polar orthorhombic (Pca21) ZrO2 with Ga on 9.38% of the cation sites and V on 9.38% of the cation sites, stress-free, one quasi-random Zr26Ga3V3O64 cell, single domain, axis 1 the long one and 3 along the polarization as counted from fluorite by DFT-PBEsol (remark: not checked against measurements) -> second-order elastic constant C11 240 GPa, second-order elastic constant C22 337 GPa, second-order elastic constant C33 342 GPa, second-order elastic constant C23 133 GPa, second-order elastic constant C13 82 GPa, second-order elastic constant C12 105 GPa
polar o-ZrO2 co-doped on the cation sublattice with Sc (6.25%) and W (3.12%), zero external stress, one Zr29Sc2WO64 SQS supercell, one domain, index 1 for the long axis and 3 for the polar axis, pointing along P relative to fluorite by DFT-r2SCAN (remark: not checked against measurements) -> second-order elastic constant C11 319 GPa, second-order elastic constant C22 374 GPa, second-order elastic constant C33 370 GPa, second-order elastic constant C23 119 GPa, second-order elastic constant C13 87 GPa, second-order elastic constant C12 119 GPa